crystal & symmetry & case & method & remark & result \\
\hline
(100)-oriented Au1 Mg6 Zn1 surface & I4/mmm & 4.6-Å-thick slab & vdW-DF-C09 & - & density of states within about 0.2 eV of the Fermi energy 0.402 states/eV per atom \\
In3 Mg5 Sr2 & P$\bar{4}$m2 & neutral antisite In on the Sr sublattice, 30-atom simulation cell & LDA & - & density of states within about 0.4 eV of the Fermi energy 0.464 states/eV per atom \\
Cu2 Sc2 Zn3 & C2/m & Ga substitutional on Zn (12-fold site), 1/12 substitution & r2SCAN & - & a-axis length 9.116 angstrom; length of lattice vector b 4.125 angstrom; cell parameter along the c axis 6.320 angstrom; doped-site bond distance d$_{avg}$, averaged over the 12 nearest neighbours 2.817 angstrom; change in average atomic volume 0.290 % \\
Mg3Cd3S2Te4 & P1 & Se substituting for Te (site 3 of 4), 1 in 12 & SOGGA & doubtful: it includes the strain energy of another functional's geometry & substitution energy E$_{sub}$ -0.50 eV \\